formula  space group  case  theory  remark  result
unpassivated germanium (100) in the p(2×2) tilted-dimer structure  -  surface Ge atom (bonded to 3 Ge, and to As of the adsorbate; 0.7 Å below the adsorbate-free surface's top heavy atom) beside intact adsorbed AsH3, surface coverage 0.78 nm⁻²  HSE06 ΔSCF on r2SCAN+rVV10 geometries  its lab check passed, but had no case like this; a 3p hole stands in for the 3d one; at best metastable, as a reacted form is lower  binding energy Eb of the germanium 3d5/2 level with respect to the vacuum level of the surface without adsorbates (calibrated to one measured line) 34.21 eV; Ge 3d5/2 core-level shift with respect to the substrate line 0.39 eV
Si–N bond cleavage in SiF₃-N(CH₃)₂ (a cluster model of SiCN) by F⁻ in aqueous solution  -  3 added explicit waters, c(etchant) = 1 mol/L, along the associative path  ωB97M-V/SMD//B3LYP-D4  this method missed its lab check; rough, as its top isn't a saddle; ωB97M-V's Si-N barriers are far below those from measured etch rates  ΔG‡ at 25 °C (maximum rise in G from the reactants or any prior minimum) 39.7 kJ/mol; common logarithm of the transition-state theory (TST) rate per bond per second in 1 molar etchant at 25 °C 5.8
gas-phase conversion of MoO₂I₂ to MoO₂(SiCl₃)I via silylation by Si₂Cl₆ with release of SiCl₃I  -  -  PBE0-D3(BJ)//ωB97X-D3(BJ)  not checked against measurements; a species has a lower, rearranged form  heat of reaction ΔH at 298 K 50.3 kJ/mol
gas-phase proton-transfer reaction BBr₂OCH₃ + CH₃OH → BBr(OCH₃)₂ + HBr  -  -  CCSD(T)//ωB97X-D3(BJ)  the same calculation in ωB97M-V missed its lab check on activation energies; its basis overbinds saddles with such heavy atoms, so the barrier is probably too low  activation enthalpy at 298 K relative to the separated reactants on the singlet surface 5.5 kJ/mol
amorphous In-Ga oxide (In:Ga = 3:1)  -  O atom (bonded to 4 In; 3.53 Å from the defect) at interstitial H (charge -1; as a hydroxyl; nearest metals In at 2.6 Å, In at 2.6 Å, In at 3.0 Å, In at 3.0 Å and Ga at 3.2 Å)  LAK on r2SCAN geometries  such values missed their lab check; a learned potential made the glass; it may ionize in a larger cell; metals trap two of the electrons, and in HSE06 such forms are almost never as stable as charge +1; includes a lasting rearrangement of the glass  nuclear quadrupole coupling constant C_Q of ¹⁷O 3.35 MHz
pseudomorphic Al₀.₂₅Ga₀.₇₅N/GaN(0001)  -  Al atom (bonded to 3 N at 1.87 to 1.90 Å; 1.9 Å from the defect's centre; 6.2 Å into the Al0.25Ga0.75N from the interface at the N face (000-1) of GaN) at an N vacancy (charge 0; spin moment 1 μB; 6.1 Å into the Al0.25Ga0.75N from the interface at the Ga face (0001) of GaN) in a stack  r2SCAN ΔSCF on HSE06 geometries  atoms' shifts narrowly missed their lab check; one small model of the interface; the alloy is an ordered stand-in; the mean of any spin-split line; includes a move of the unpaired electrons, which photoemission may not show; the frozen core made Al's shifts 12% off in test molecules  Al 2p core-level shift (CLS) referenced to the same atom in the defect-free cell -0.01 eV
aqueous oxidation of the Si-Si bond of SiF3-SiH2BH3⁻ (a cluster model of boron-doped silicon) by H2O2  -  extra explicit H2O: 3, etchant: 1 mol/L, reaction type: multistep oxidation  DLPNO-CCSD(T)/CBS//B3LYP-D4 plus ωB97M-V/SMD solvation  this method missed its lab check  ΔG‡ at 25 °C (maximum rise in G from the reactants or any prior minimum) 92.0 kJ/mol; common logarithm of the transition-state theory (TST) rate per bond per second in 1 molar etchant at 25 °C -3.3
an adatom of B on free-standing monolayer 2H-MoSe2  -  -  HSE06  the same atoms are lower as another defect; such values missed their lab check  ε(0/−) − Ev 1.81 eV; Ec − ε(0/−) 0.17 eV; Fermi-level position of the 0/-1 charge-state transition, with the vacuum level as zero -3.92 eV
amorphous GaZnO_x (Ga/Zn = 1/5)  -  H on metal at an O vacancy holding two H (charge +2)  HSE06 on r2SCAN geometries  such values missed their lab check, which had only other elements; a learned potential made the glass; some sites include a lasting rearrangement of the glass  ²H C_Q magnitude (mean of 7 sites) 0.058 MHz; ²H C_Q magnitude (min. of 7 sites) 0.041 MHz; largest ²H NMR quadrupolar coupling magnitude C_Q in a set of 7 sites 0.074 MHz; ²H NQCC (C_Q) magnitude scatter (1σ, N = 7 sites) 0.013 MHz; mean abs(C_Q) of ²H over 4 sites coordinated by 1 Ga and 1 Zn 0.068 MHz; size of the quadrupole coupling C_Q of ²H, mean over the 3 sites where it's bonded to 2 Zn 0.045 MHz
elementary step cyclo[CH₂CH₂CH₂CHCHCH]* → 1,3-CHD* + H* over Rh(100)  -  chd: 1,3-cyclohexadiene  harmonic transition-state theory on rev-vdW-DF2  this method missed its lab check on barriers  base-10 logarithm of the forward reaction rate constant in s⁻¹ at 200 °C 10.9; base-10 logarithm of the forward reaction rate constant in s⁻¹ at 300 °C 11.2; base-10 logarithm of the forward reaction rate constant in s⁻¹ at 400 °C 11.5; 300 °C reverse rate constant per site at unit coverages, log10(k/s⁻¹) 6.9
SiMe3Cl adsorbed on fluorinated bixbyite Y2O3(111), with 9.3 F per nm²  -  coverage 0.52 per nm², reacted: split into SiC3H9 (on O) and Cl (on Y), 1 Si-Cl bond opened  HSE06-D3//r2SCAN+rVV10  not checked against measurements; one of several forms of this termination; other products may be lower  E_ads for reactive adsorption from the gas phase (negative if exothermic) -2.10 eV
gaseous IF6  -  name: iodine hexafluoride  G0W0@ωB97X-D3(BJ)//ωB97X-D3(BJ)  not checked against measurements  negative of the energy of occupied level 7 relative to vacuum, counted from the highest, degenerate levels grouped 20.1 eV; negative of the energy of occupied level 8 relative to vacuum, counted from the highest, degenerate levels grouped 20.5 eV; negative of the energy of occupied level 9 relative to vacuum, counted from the highest, degenerate levels grouped 26.0 eV; negative of the energy of occupied level 10 relative to vacuum, counted from the highest, degenerate levels grouped 37.4 eV; negative of the energy of occupied level 11 relative to vacuum, counted from the highest, degenerate levels grouped 38.3 eV; negative of the energy of occupied level 12 relative to vacuum, counted from the highest, degenerate levels grouped 39.6 eV
low-density amorphous InGaZnO₄ (4.75 g/cm³)  -  O atom (neighbours Ga at 1.85 Å (which has 4 O), Ga at 1.86 Å (4 O), Zn at 1.95 Å (3 O); 4.87 Å from the defect) at an O vacancy holding one H (charge 0; as H on metal; the missing O was bonded to 1 In and 3 Zn; nearest metals Zn at 1.8 Å, Zn at 1.9 Å, In at 2.1 Å, Zn at 2.3 Å and Zn at 3.4 Å)  LAK on r2SCAN geometries  a learned potential made the glass; this form is never the stable one in HSE06  s-channel spin population in the atom's projector augmented-wave sphere 0.007 electrons; atomic p spin population (PAW sphere) 0.049 electrons
SiO₂ on the Si₃N₄ substrate  -  Si atom (bonded to 3 N at 1.82 to 1.93 Å; 5.5 Å from the defect's centre; 2.1 Å into the amorphous Si3N4 from the interface) at a Si dangling bond (backed by three N) with Al in place of the Si (charge -3; spin moment 1 μB; 2.1 Å into the amorphous Si3N4 from the interface) in a stack  r2SCAN ΔSCF on HSE06 geometries  atoms' shifts narrowly missed their lab check; one small model of the interface; the mean of any spin-split line; the frozen core made Si's shifts 12% too large in test molecules  ΔBE(Si 2p) vs. the interior mean of defect-free amorphous Si₃N₄ -3.08 eV
monoclinic HfO₂  -  (Hᵢ + V_Hf) complex, spin-polarized, total moment 0 μB at charge state +1 and 1 μB at charge state 0, not the lowest-energy structure but a metastable one at charge state 0  HSE06 + one-dimensional multiphonon theory  a lower electronic state was found; the carrier changes its orbital on the way; one vibration describes it poorly; the host also self-traps holes; near or past the s-wave limit, so it only shows fast capture; such values missed their lab check badly, and real capture can be far faster  direct multiphonon-emission cross section for valence-band hole capture at 450 K, q = 0 5.5e-15 cm²
4H-SiC(112̄0) with 11.2 Cl per nm² adsorbed onto the initially bare surface  -  reaction 1/2 Cl2(g) → Cl(surface), surface area of 1.07 nm² per cell  rev-vdW-DF2//r2SCAN+rVV10  r2SCAN+rVV10 missed its lab check on metals; a rebuilt layer, which a real surface needn't reach  cumulative average reaction energy up to this coverage, starting from zero -1.88 eV; mean reaction energy between 7.5 nm⁻² and this coverage -1.48 eV
wurtzite BeO  #186  (Hᵢ + B_Be) complex, energetically preferred configuration in each charge state  DD-r2SCAN  not checked against measurements  ε(0/2−) − Ev 9.00 eV; dε(0/-2)/dP, referenced to the VBM 36 meV/GPa; shift per unit pressure of the (0/-2) trap depth measured from the conduction band edge, EC − ET 15 meV/GPa
substitutional fluorine impurity (F_O) in an amorphous oxide of In and Zn in the atomic ratio 5:1  -  O site originally coordinated by two Zn at 1.97 and 2.01 Å and two In at 2.16 and 2.18 Å  HISS  a learned potential made the glass; not checked against measurements; one site in one model  Fermi level, counted upwards from the conduction band minimum, at which the ion takes two electrons and parts into a neutral O vacancy and a distant ion (charge +1) 1.08 eV
amorphous InZnO_x (In/Zn = 2/1)  -  O atom (bonded to 2 In and 2 Zn; 2.70 Å from the defect) at an O vacancy holding two H (charge +2; as one H on metal and a hydroxyl; the missing O was bonded to 4 In; nearest metals In at 1.9 Å, In at 2.0 Å, In at 2.4 Å, In at 2.6 Å and In at 3.3 Å)  r2SCAN  not checked against measurements; a learned potential made the glass; includes a lasting rearrangement of the glass; without the cell's charged background, about 0.2 eV higher per unit of positive charge; with the core hole its sign may differ  initial-state O 1s binding energy relative to the average for oxygen in the defect-free film -0.20 eV; O 1s binding energy shift without final-state effects, relative to the same atom in the absence of the defect 0.63 eV
diamond (C)  -  (Hᵢ + Mg_C) complex, charge -1, Cs symmetry, local vibrational mode: the 2nd highest of 4, mostly of atoms other than the defect's H and Mg  r2SCAN  may depend on the cell's size and k-points  ν_harm 1397 1/cm
V_N defect in the interface region of Al₂O₃ on GaN(0001)  -  0.9 Å from the Al₂O₃/N-face GaN(0001̄) interface (interface 2), on the GaN side  HISS  one site in one model; one charge is only metastable; the same calculation in HSE06 missed its lab check  ε(0/-1) − E_VBM, GaN 4.37 eV
La on Hf's site in a stack of monoclinic HfO₂(010) between TiN(001) electrodes with 7.5 more O per nm²  -  in monoclinic HfO₂, 8.5 Å from the outermost electrode layer at interface 1, site with 7 O nearest neighbours, areal density 9.4×10¹³ cm⁻²  HSE06  one site in one model  defect charge state in electronic equilibrium with the electrode -1 e; Bader electrons gained by the electrode from the defect -0.37; nearest-neighbour distance of the La atom (La–O) 2.230 Å; Bader charge of the La atom 2.18 e
amorphous Ta2O5 with 4.7 OH per nm²  -  O atom (in C2H3O2; bonded to C, and to Ta of the surface) of reacted acetic acid (split into C2H3O2 (on Ta) and H (on O)), coverage 0.79 per nm²  HSE06 ΔSCF on r2SCAN+rVV10 geometries  its lab check passed, but had no case like this; one small patch, and a learned potential made the glass; the surface is metastable, as it has a lower form; other products may be lower  binding energy Eb of the oxygen 1s level with respect to the vacuum level of the surface without adsorbates (calibrated to one measured line) 536.42 eV; O 1s core-level shift with respect to the substrate line 1.10 eV
W  #223  A15-type, [111] tensile loading, transverse and shear stresses relaxed  PBEsol  -  true stress at 15% tensile strain 28.9 GPa; true stress at 17.5% tensile strain 29.1 GPa; true stress at 20% tensile strain 29.2 GPa